First-principles data

CCrNa3O7Si [P21/m]
functional: AM05
maximum site-projected spin moment: 2.310 μ_B